When LaCu₄ (112) (I-4m2) is calculated with the study of adsorption in HSE06 (starting from r2SCAN's structures), the adsorption energy of H by HSE06 is -0.834 eV. When BiGeTe₃ (P-31m) is calculated with hybrid DFT (HSE06), the calculated band gap is 0.8 eV. When interstitial H in Ta5Rh (C2/m) is calculated with DFT (r2SCAN), the binding energy of one added H atom is 0.07 eV, the volume that one added H atom takes up is 2.9 Å³ and the change of the cell's net moment with one H atom added is 0.00 μB. When Ag₃SbO₄ (P4₁22) is calculated with DD-r2SCANH with spin-orbit coupling, the calculated band gap is 1.4 eV.